Simulation summary

Compound  Space group  System  Functional  Remark  Formation energy E_f [eV]
Ca2Pt7CuP3  #119  Va_P^0 defect (5-fold site), 26-atom cell, from the pure elements  DFT-r2SCAN  doubtful: the cell's symmetry or starting geometry may have kept it from a lower structure  3.33
Mo4SSe3Te4  #1  Se_Mo^0 defect (next to 2 S, 2 Se and 2 Te), 24-atom cell, from the pure elements  r²SCAN+rVV10  -  4.44